Q: What does PBEsol give for a slab cut parallel to the (100) plane of Pr₂Pt₂In (about 8 Å thick, with lanthanum in place of the outermost praseodymium)?
A: The density of states within about 0.2 eV of the Fermi level is 1.923 states/eV per atom, the spin polarisation near the Fermi level is 63.71 % and the largest spin moment on one atom is 1.885 μB.

Q: What does r²SCAN give for V₂IrC(112̄0) (#194) (d_slab = 4.2 Å)?
A: The density of states within about 0.2 eV of the Fermi level is 0.833 states/eV per atom.

Q: What does r2SCAN+SOC give for Y₄RuCu₃(1 1 0) (#123) (d_slab = 7.2 Å)?
A: The density of states within about 0.2 eV of the Fermi level is 0.766 states/eV per atom.

Q: What does PBEsol give for a slab cut parallel to the (010) plane of Ti₂GaGe₃ (approximately 11 Å thick, indexed in the ordered unit cell, with Hf on the outermost Ti sites)?
A: The density of states within about 0.2 eV of the Fermi level is 0.592 states/eV per atom.

Q: What does HSE06+D3(BJ) give for a nanosheet of CuNb₂Se₆ (#12) (2L)?
A: The density of states within about 0.2 eV of the Fermi level is 0.334 states/eV per atom.

Q: What does r²SCAN give for the (101) surface of CuAl2Se4 (I-42m) (4.8 Å film)?
A: The density of states within about 0.2 eV of the Fermi level is 1.053 states/eV per atom.

Task: estimate the r2SCAN+rVV10 result for ordered Ba₀.₈Sr₀.₂Au (#123).
Answer: density of states within about 0.2 eV of the Fermi level 0.740 states/eV per atom

Task: estimate the HSE06 result for Mg₃Hf₂(112̄0) (#166) (d_slab = 6.3 Å).
Answer: density of states within about 0.2 eV of the Fermi level 0.517 states/eV per atom

Q: What does HISS give for Zr₂Ti₃Ge₄(0 1 0) (#14) (d_slab = 10.3 Å)?
A: The density of states within about 0.2 eV of the Fermi level is 0.464 states/eV per atom.

Q: What does HSE06 give for the (101) surface of Zr4NiCu (P4/mcc) (6.0 Å film)?
A: The density of states within about 0.2 eV of the Fermi level is 0.857 states/eV per atom.

Q: What does r2SCAN+D3(BJ)-ATM give for Hf₄C₂SbAs(112̄0) (#187) (d_slab = 5.1 Å)?
A: The density of states within about 0.2 eV of the Fermi level is 0.318 states/eV per atom.

Q: What does vdW-DF2 give for Sc₄Au₂AgGa(112̄0) (#166) (d_slab = 4.7 Å)?
A: The density of states within about 0.2 eV of the Fermi level is 1.019 states/eV per atom.

Q: What does r²SCAN give for Ru₂Ir₂CuAl₃(112̄0) (#166) (d_slab = 10.5 Å)?
A: The density of states within about 0.2 eV of the Fermi level is 0.832 states/eV per atom.

Task: estimate the HSE06 result for Zr₂IrP (#11).
Answer: density of states within about 0.2 eV of the Fermi level 0.475 states/eV per atom

Q: What does r²SCAN give for B27-titanium monoboride(1 1 0) (d_slab = 8.1 Å)?
A: The density of states within about 0.2 eV of the Fermi level is 0.538 states/eV per atom.

Task: estimate the BLYP result for VB₃ (#12).
Answer: density of states within about 0.2 eV of the Fermi level 0.196 states/eV per atom

Q: What does WC give for Nb₂Ru₆B(1 1 1) (#225) (d_slab = 18.2 Å)?
A: The density of states within about 0.2 eV of the Fermi level is 0.936 states/eV per atom.

Task: estimate the HISS result for EuGa₄(1 0 0) (#139) (d_slab = 4.3 Å).
Answer: density of states within about 0.2 eV of the Fermi level 0.359 states/eV per atom, spin polarisation near the Fermi level 19.88 % and largest spin moment on one atom 7.027 μB

Q: What does optB86b-vdW+SOC give for MnPdAl₂(1 1 0) (#123) (d_slab = 4.0 Å)?
A: The density of states within about 0.2 eV of the Fermi level is 0.609 states/eV per atom, the largest spin moment on one atom is 2.981 μB and the largest orbital moment on one atom, in size is 0.017 μB.

Task: estimate the PBEsol result for a (110) film of Au2Al (about 10 Å thick).
Answer: density of states within about 0.2 eV of the Fermi level 0.263 states/eV per atom

Q: What does HSE06 give for a (0001) film of HfPd3 (about 12 Å thick, with Ni for the outermost Pd)?
A: The density of states within about 0.2 eV of the Fermi level is 0.214 states/eV per atom.

Task: estimate the PBEsol result for the (010) surface of Cr5Fe3 (Cmmm) (7.9 Å film) (remark: doubtful: the cells may be in different spin or electronic states, so their differences needn't come from the stated change).
Answer: density of states within about 0.2 eV of the Fermi level 1.026 states/eV per atom, spin polarisation near the Fermi level 7.12 % and largest spin moment on one atom 2.594 μB

Task: estimate the LDA result for YSc₂S₃ (#164).
Answer: density of states within about 0.2 eV of the Fermi level 0.483 states/eV per atom

Q: What does HISS give for NbRh₂Zn (#139)?
A: The density of states within about 0.2 eV of the Fermi level is 0.273 states/eV per atom and the mean Fermi velocity is 7.448 10⁵ m/s.

Task: estimate the optB88-vdW result for a slab cut parallel to the (101) plane of Mg₂PdSn₂ (approximately 9 Å thick, indexed in the ordered unit cell, with Cd on the outermost Mg sites).
Answer: density of states within about 0.2 eV of the Fermi level 0.247 states/eV per atom

Task: estimate the HSE06 result for BaCu₂P₂(1 0 1) (#139) (d_slab = 11.3 Å).
Answer: density of states within about 0.2 eV of the Fermi level 0.393 states/eV per atom

Task: estimate the PBEsol result for ZrCrAlC (#187).
Answer: density of states within about 0.2 eV of the Fermi level 0.739 states/eV per atom, spin polarisation near the Fermi level 32.46 %, shear modulus (Hill average) 81.95 GPa, Young's modulus (Hill average) 201.6 GPa, elastic constant C11 208.5 GPa and elastic constant C12 57.69 GPa

Task: estimate the r²SCAN result for Ti₄VPd₃(1 1 0) (#123) (d_slab = 6.1 Å) (remark: doubtful: the average over energy may be far from the value at the Fermi level itself, and can even change the other way).
Answer: density of states within about 0.2 eV of the Fermi level 1.158 states/eV per atom

Task: estimate the PBEsol result for Pt₃Ni(1 1 0) (#47) (d_slab = 8.8 Å).
Answer: density of states within about 0.2 eV of the Fermi level 1.774 states/eV per atom, spin polarisation near the Fermi level -28.87 % and largest spin moment on one atom 0.802 μB

Q: What does PBEsol give for MgYPdAg(1 1 0) (#216) (d_slab = 7.2 Å) (remark: doubtful)?
A: The density of states within about 0.2 eV of the Fermi level is 0.674 states/eV per atom.

Task: estimate the MS0 result for BaPt₄Si₄(0 0 1) (#87) (d_slab = 4.6 Å) (remark: doubtful).
Answer: density of states within about 0.2 eV of the Fermi level 0.318 states/eV per atom

Task: estimate the r²SCAN result for a (101̄0) slab of elemental erbium (Er) (#194) (d_slab = 6.1 Å) (remark: doubtful).
Answer: density of states within about 0.2 eV of the Fermi level 3.102 states/eV per atom